First-principles data

| Crystal | Space group | Functional | Mean density of states in a window of roughly ±0.4 eV centred on E_F [states/eV per atom] | Spin polarization near the Fermi level [%] | Highest Γ-point phonon frequency of the simulation cell [cm⁻¹] | Largest single-site spin moment (m_max) [μB] |
|---|---|---|---|---|---|---|
| tetragonal NiCo2Sc3 | P4/mmm | r2SCAN meta-GGA | 0.410 | 26.02 | 287.2 | 1.170 |